DFT results

We ran r2SCAN on CuAg3O2 (#12) and found that its maximum phonon frequency at Γ (simulation cell) is 605.9 1/cm.

When V2MoO8 (#35) ((001) plane strained biaxially by -2%) is calculated with HSE12, the calculated E_g (direct) is 3.284 eV.